First-principles data

r²SCAN molecular dynamics predicts that the recoil ejection of Ge from the surface of (100) germanium substrate, originally bare with buckled dimers in a p(2×2) pattern, that has taken up 3.1 × 10¹⁴ O atoms cm⁻² (kick along the outward normal to the Ge atom, which has 1 Ge-Ge and 3 Ge-O bonds to the surface and is outermost, 1.28 nm² cell at 0 K) (remark: not checked against measurements) has an outward E_kin of GeO after escape (estimate for 5.088 eV recoil) of 0.95 eV, an outward E_kin of GeO after escape (estimate for 6.318 eV recoil) of 2.13 eV and an outward E_kin of GeO after escape (estimate for 10.53 eV recoil) of 5.93 eV.